Computed values

| Crystal | Symmetry | System | Method | Remark | Result |
|---|---|---|---|---|---|
| YPd₂Ge | Pnma | r2SCAN-optimized geometry, lattice parameters a > b > c | r2SCAN + SOC + Boltzmann transport with a constant relaxation time | the same calculation in r2SCAN missed its lab check on Hall coefficients for a constant mean free path; so anisotropic that a polycrystal's value can lie far from the mean | initial slope dρ_H/dB of the ordinary Hall resistivity for B ∥ a at 295 K (negative if electron-like) -12.8 ×10⁻¹⁰ m³/C; ordinary Hall effect (OHE) coefficient in a weak b-axis magnetic field at 295 K (negative for electrons) 3.48 ×10⁻¹⁰ m³/C; low-field ordinary RH (295 K, H ∥ c) -9.82 ×10⁻¹⁰ m³/C; direction-averaged initial slope dρ_H/dB of the ordinary Hall resistivity at 295 K (negative if electron-like) -6.39 ×10⁻¹⁰ m³/C |
| BaTl₂ | P6₃/mmc | r2SCAN lattice parameters and atomic positions | r2SCAN + SOC + Boltzmann transport with a constant relaxation time | the same calculation in r2SCAN missed its lab check on Hall coefficients for a constant mean free path; the mean Hall coefficient's sign depends on the scattering that is assumed | initial slope dρ_H/dB of the ordinary Hall resistivity for B ∥ a at 295 K (negative if electron-like) -95.6 ×10⁻¹⁰ m³/C; low-field ordinary RH (295 K, H ∥ c) -132 ×10⁻¹⁰ m³/C; direction-averaged initial slope dρ_H/dB of the ordinary Hall resistivity at 295 K (negative if electron-like) -108 ×10⁻¹⁰ m³/C |
| B19′ ZrCu martensite | - | relaxed using the r2SCAN functional, a the shortest axis and c the longest | LAK + Boltzmann transport with a constant mean free path | the same calculation in r2SCAN missed its lab check; the lattice has imaginary phonons at 295 K in one or more functionals; the mean Hall coefficient's sign depends on the scattering that is assumed | direction-averaged initial slope dρ_H/dB of the ordinary Hall resistivity at 295 K (negative if electron-like) 0.287 ×10⁻¹⁰ m³/C |
| filled beta-Mn-type Mo₃Ni₂N | - | r2SCAN lattice parameters and atomic positions | PBEsol + Boltzmann transport with a constant mean free path | the same calculation in r2SCAN missed its lab check; may not be converged | initial slope dρ_H/dB of the ordinary Hall resistivity at 295 K (negative if electron-like) 0.743 ×10⁻¹⁰ m³/C |
| MoTe2 | P21/m | r2SCAN structure, axes b < a < c | PBEsol + Boltzmann transport with a constant relaxation time | the same calculation in r2SCAN missed its lab check on Hall coefficients for a constant mean free path; without dispersion, so weakly bound layers or chains may lie too far apart; so anisotropic that a polycrystal's value can lie far from the mean | direction-averaged initial slope dρ_H/dB of the ordinary Hall resistivity at 295 K (negative if electron-like) -52.2 ×10⁻¹⁰ m³/C |
| La₃Ni₂B₂N₃ | I4/mmm | r2SCAN lattice parameters and atomic positions | r2SCAN + Boltzmann transport with a constant mean free path | this method missed its lab check; so anisotropic that a polycrystal's value can lie far from the mean | initial slope dρ_H/dB of the ordinary Hall resistivity for B ∥ a at 295 K (negative if electron-like) -4.20 ×10⁻¹⁰ m³/C; low-field ordinary RH (295 K, H ∥ c) -1.36 ×10⁻¹⁰ m³/C; direction-averaged initial slope dρ_H/dB of the ordinary Hall resistivity at 295 K (negative if electron-like) -3.25 ×10⁻¹⁰ m³/C |
| CsCl-type LiPb | - | r2SCAN lattice parameters and atomic positions | HSE06 + Boltzmann transport with a constant mean free path | the same calculation in r2SCAN missed its lab check; the lattice has imaginary phonons at 295 K in one or more functionals | initial slope dρ_H/dB of the ordinary Hall resistivity at 295 K (negative if electron-like) -0.104 ×10⁻¹⁰ m³/C |
| Y₃Au₂ | P4/mbm | r2SCAN lattice parameters and atomic positions | PBEsol + Boltzmann transport with a constant mean free path | the same calculation in r2SCAN missed its lab check | initial slope dρ_H/dB of the ordinary Hall resistivity for B ∥ a at 295 K (negative if electron-like) -4.01 ×10⁻¹⁰ m³/C; low-field ordinary RH (295 K, H ∥ c) 14.6 ×10⁻¹⁰ m³/C; direction-averaged initial slope dρ_H/dB of the ordinary Hall resistivity at 295 K (negative if electron-like) 2.20 ×10⁻¹⁰ m³/C |
| Au₂Be | I4/mmm | r2SCAN lattice parameters and atomic positions | HSE06 + Boltzmann transport with a constant relaxation time | the same calculation in r2SCAN missed its lab check on Hall coefficients for a constant mean free path; the mean Hall coefficient's sign depends on the scattering that is assumed | initial slope dρ_H/dB of the ordinary Hall resistivity for B ∥ a at 295 K (negative if electron-like) -0.396 ×10⁻¹⁰ m³/C; low-field ordinary RH (295 K, H ∥ c) 0.048 ×10⁻¹⁰ m³/C; direction-averaged initial slope dρ_H/dB of the ordinary Hall resistivity at 295 K (negative if electron-like) -0.248 ×10⁻¹⁰ m³/C |
| Al₈Mo₃ | C2/m | r²SCAN geometry, b < a < c setting | r2SCAN + SOC + Boltzmann transport with a constant mean free path | the same calculation in r2SCAN missed its lab check; its Fermi surface is small, so slight doping could change this greatly; it has a gap, or nearly one, in some functional, so may be no metal; a component's sign depends on the scattering that is assumed | direction-averaged initial slope dρ_H/dB of the ordinary Hall resistivity at 295 K (negative if electron-like) -131 ×10⁻¹⁰ m³/C |
| Hf2SnC MAX phase | P63/mmc | r2SCAN structure | HSE06 + Boltzmann transport with a constant mean free path | the same calculation in r2SCAN missed its lab check | initial slope dρ_H/dB of the ordinary Hall resistivity for B ∥ a at 295 K (negative if electron-like) -1.47 ×10⁻¹⁰ m³/C; low-field ordinary RH (295 K, H ∥ c) -1.24 ×10⁻¹⁰ m³/C; direction-averaged initial slope dρ_H/dB of the ordinary Hall resistivity at 295 K (negative if electron-like) -1.40 ×10⁻¹⁰ m³/C |
| Y₃Pd₄ | R3̄ | r2SCAN lattice parameters and atomic positions | r2SCAN + Boltzmann transport with a constant mean free path | this method missed its lab check; the mean Hall coefficient's sign depends on the scattering that is assumed; the bands' parts of the mean Hall coefficient nearly cancel, so unequal scattering could change even its sign | initial slope dρ_H/dB of the ordinary Hall resistivity for B ∥ a at 295 K (negative if electron-like) 0.065 ×10⁻¹⁰ m³/C; low-field ordinary RH (295 K, H ∥ c) 2.10 ×10⁻¹⁰ m³/C; direction-averaged initial slope dρ_H/dB of the ordinary Hall resistivity at 295 K (negative if electron-like) 0.743 ×10⁻¹⁰ m³/C |